Computed values

amorphous InGaZnO4 (cooled at 3 K/ps), O atom (bonded to 1 In and 3 Zn; 2.54 Å from the defect) at an O vacancy holding two H (charge 0; as two H on metals; the missing O was bonded to 2 In and 2 Zn; nearest metals In at 2.0 Å, Zn at 2.0 Å, Zn at 2.2 Å, In at 2.7 Å and Ga at 3.3 Å) by HSE06 on r2SCAN geometries (remark: such values missed their lab check; a learned potential made the glass) -> electric quadrupole coupling constant C_Q of the O-17 nucleus -3.44 MHz
a-InGaO (In:Ga = 1:5), O atom (bonded to 3 Ga at 1.88 to 1.90 Å) (the lower in coupling of 2 such), pristine structure from quench run 7 by r2SCAN (remark: such values missed their lab check; a learned potential made the glass) -> electric quadrupole coupling constant C_Q of the O-17 nucleus 5.06 MHz, quadrupolar asymmetry parameter η$_{Q}$ 0.50
amorphous phase of In-Ga-Zn-O with 3:1:1 cation stoichiometry, O atom (bonded to 1 In, 1 Ga and 1 Zn; 2.43 Å from the defect) at interstitial H (charge -1; as H on metal; nearest metals In at 1.8 Å, In at 2.0 Å, Ga at 3.2 Å, Zn at 3.3 Å and Ga at 3.5 Å) by r2SCAN (remark: such values missed their lab check; a learned potential made the glass; usually not the lowest form at this charge) -> electric quadrupole coupling constant C_Q of the O-17 nucleus 4.28 MHz, quadrupolar asymmetry parameter η$_{Q}$ 0.83
a-InZnO (In:Zn = 1:5), O atom (bonded to 2 In and 2 Zn; 3.71 Å from the defect) at an O vacancy (charge 0; the missing O was bonded to 2 In and 2 Zn; nearest metals Zn at 1.7 Å, In at 1.9 Å, In at 2.3 Å, Zn at 2.3 Å and Zn at 2.9 Å) by HSE06 on r2SCAN geometries (remark: such values missed their lab check; a learned potential made the glass; it may ionize in a larger cell) -> electric quadrupole coupling constant C_Q of the O-17 nucleus -2.67 MHz
a-InZnO (In:Zn = 1:3), O atom (bonded to 2 In and 2 Zn; 3.17 Å from the defect) at an O vacancy with one H 3.5 Å away (charge -1; as H on metal; the missing O was bonded to 1 In and 3 Zn; the metals nearest to the vacant site are Zn at 1.5 Å, Zn at 2.0 Å, Zn at 2.1 Å, In at 2.1 Å and In at 3.5 Å) by HSE06 on r2SCAN geometries (remark: such values missed their lab check; a learned potential made the glass; it may ionize in a larger cell; metals trap two of the electrons, and in HSE06 such forms are almost never as stable as charge +1; the sign means little, as η is near 1) -> electric quadrupole coupling constant C_Q of the O-17 nucleus 2.29 MHz
amorphous phase of In-Ga-Zn-O with 1:4:1 cation stoichiometry, O atom (bonded to 1 In and 2 Ga at 1.88 to 2.08 Å), pristine structure from quench run 7 by HSE06 on r2SCAN geometries (remark: such values missed their lab check; a learned potential made the glass) -> electric quadrupole coupling constant C_Q of the O-17 nucleus 4.82 MHz
a-InZnO (In:Zn = 1:2), O atom (bonded to 2 In and 2 Zn; 3.87 Å from the defect) at an O vacancy holding one H (charge +1; as H on metal; the missing O was bonded to 3 In and 2 Zn; nearest metals Zn at 1.9 Å, In at 2.1 Å, In at 2.5 Å, In at 2.7 Å and Zn at 2.7 Å) by LAK on r2SCAN geometries (remark: such values missed their lab check; a learned potential made the glass) -> electric quadrupole coupling constant C_Q of the O-17 nucleus 4.23 MHz
amorphous In-Ga oxide (In:Ga = 1:2), O atom (bonded to 1 In and 2 Ga; 3.50 Å from the defect) at interstitial H (charge -1; as a hydroxyl; nearest metals Ga at 2.4 Å, In at 2.7 Å, Ga at 2.8 Å, Ga at 3.1 Å and Ga at 3.2 Å) by r2SCAN (remark: such values missed their lab check; a learned potential made the glass; metals trap two of the electrons, and in HSE06 such forms are almost never as stable as charge +1; includes a lasting rearrangement of the glass) -> electric quadrupole coupling constant C_Q of the O-17 nucleus -5.44 MHz, quadrupolar asymmetry parameter η$_{Q}$ 0.69
amorphous In-Ga-Zn oxide (In:Ga:Zn = 5:1:6), O atom (bonded to 1 In and 3 Zn; 3.62 Å from the defect) at interstitial H (charge -1; as a hydroxyl; nearest metals Zn at 2.5 Å, Zn at 2.6 Å, Ga at 2.7 Å, In at 2.7 Å and In at 2.8 Å) by HSE06 on r2SCAN geometries (remark: such values missed their lab check; a learned potential made the glass; it may ionize in a larger cell; metals trap two of the electrons, and in HSE06 such forms are almost never as stable as charge +1; includes a lasting rearrangement of the glass) -> electric quadrupole coupling constant C_Q of the O-17 nucleus -2.57 MHz
glassy Ga$_{2}$O$_{3}$, O atom (bonded to 3 Ga; 2.38 Å from the defect) at interstitial H (charge -1; as H on metal; nearest metals Ga at 1.6 Å, Ga at 1.8 Å, Ga at 2.8 Å, Ga at 2.9 Å and Ga at 3.0 Å) by r2SCAN (remark: such values missed their lab check; a learned potential made the glass; usually not the lowest form at this charge) -> electric quadrupole coupling constant C_Q of the O-17 nucleus 5.35 MHz, quadrupolar asymmetry parameter η$_{Q}$ 0.51
a-GaZnO (Ga:Zn = 2:1), O atom (bonded to 1 Ga and 2 Zn at 1.81 to 1.89 Å), pristine structure from quench run 6 by r2SCAN (remark: such values missed their lab check; a learned potential made the glass) -> electric quadrupole coupling constant C_Q of the O-17 nucleus 3.79 MHz, quadrupolar asymmetry parameter η$_{Q}$ 0.19
amorphous phase of In-Ga-Zn-O with 2:1:3 cation stoichiometry, O atom (bonded to 2 In and 1 Ga; to 2 In, 1 Ga and 1 Zn without the defect; 1.72 Å from the defect) at interstitial H (charge +1; as a hydroxyl; nearest metals In at 2.6 Å, Ga at 2.6 Å, In at 2.7 Å, In at 3.1 Å and In at 3.2 Å) by LAK on r2SCAN geometries (remark: such values missed their lab check; a learned potential made the glass; includes a lasting rearrangement of the glass; the sign means little, as η is near 1) -> electric quadrupole coupling constant C_Q of the O-17 nucleus -3.63 MHz
amorphous In-Ga-Zn oxide (In:Ga:Zn = 3:2:1), O atom (neighbours In at 2.18 Å (which has 5 O), In at 2.26 Å (6 O), In at 2.28 Å (6 O), In at 2.32 Å (5 O); 2.53 Å from the defect) at an O vacancy (charge +2; the missing O was bonded to 4 In; nearest metals In at 2.3 Å, In at 2.4 Å, In at 2.6 Å, In at 2.7 Å and Ga at 3.3 Å) by r2SCAN (remark: such values missed their lab check; a learned potential made the glass; the structure isn't a minimum in HSE06) -> electric quadrupole coupling constant C_Q of the O-17 nucleus 4.61 MHz, quadrupolar asymmetry parameter η$_{Q}$ 0.21
a-GaZnO (Ga:Zn = 1:1), O atom (bonded to 2 Ga and 1 Zn; 3.70 Å from the defect) at an O vacancy holding one H (charge -1; as H on metal; the missing O was bonded to 2 Ga and 1 Zn; nearest metals Ga at 1.7 Å, Ga at 2.0 Å, Zn at 2.2 Å, Ga at 3.6 Å and Ga at 3.6 Å) by HSE06 on r2SCAN geometries (remark: such values missed their lab check; a learned potential made the glass; metals trap two of the electrons) -> electric quadrupole coupling constant C_Q of the O-17 nucleus 5.91 MHz
a-InGaO (In:Ga = 2:1), O atom (bonded to 4 In; 3.80 Å from the defect) at an O vacancy (charge +2; the missing O was bonded to 2 In and 1 Ga; nearest metals In at 2.0 Å, In at 2.1 Å, Ga at 2.4 Å, In at 2.9 Å and Ga at 3.4 Å) by r2SCAN (remark: such values missed their lab check; a learned potential made the glass; includes a lasting rearrangement of the glass) -> electric quadrupole coupling constant C_Q of the O-17 nucleus 1.26 MHz, quadrupolar asymmetry parameter η$_{Q}$ 0.80
amorphous In-Ga oxide (In:Ga = 3:1), O atom (bonded to 4 In at 2.19 to 2.34 Å), defect-free, quenched sample 5 by HSE06 on r2SCAN geometries (remark: such values missed their lab check; a learned potential made the glass) -> electric quadrupole coupling constant C_Q of the O-17 nucleus 3.64 MHz